Calculated properties

a-Si3N4 surface model with 4.3 NH2 sites and 4.3 NH sites per nm², etch step (*N)3Si(NH2) + HF(g) + NH3(g) → (*N)2SiF(NH2) + *NH + NH3(g) (HF breaking the Si-N back bond, with NH3 as the proton's relay), initial coordination shell of the reacting Si: 4 N at 1.72, 1.75, 1.77 and 1.77 Å, scissile bond 1.77 Å, supercell area 1.16 nm² by transition-state theory on RPBE//r2SCAN+rVV10 (remark: r2SCAN+rVV10 missed its lab check on barriers; a higher saddle may lie on the way; its edge-sharing tetrahedra may be unusually reactive; one patch of a glass that a learned potential made; one site of one small amorphous model; the barrier may be largely the molecule's release from another site; the surface is metastable, as it has a lower form) -> common logarithm of the rate coefficient in s⁻¹ for crossing the barrier from the adsorbed state at 25 °C -22.6, common logarithm of the rate coefficient in s⁻¹ for crossing the barrier from the adsorbed state at 250 °C -7.3, common logarithm of the rate coefficient in s⁻¹ for crossing the barrier from the adsorbed state at 600 °C 0.8
α-cristobalite SiO2(101) with 4.9 single silanols per nm², reaction O-Ti(C5H5)(NMe2)2* + NH3 → O-Ti(C5H5)(NH2)(NMe2)* + HNMe2 (co-reactant's ligand exchange; following O-H* + TiCp(NMe2)3 → O-Ti(C5H5)(NMe2)2* + HNMe2; the grafted Ti is bonded to one O of the surface), 1.63 nm² cell by transition-state theory on rev-vdW-DF2//r2SCAN+rVV10 (remark: r2SCAN+rVV10 missed its lab check on barriers; a higher saddle may lie on the way) -> common logarithm of the rate coefficient in s⁻¹ for reaction from the adsorbed state at T = 300 °C 3.4, common logarithm of the rate coefficient in s⁻¹ for reaction from the adsorbed state at T = 400 °C 4.6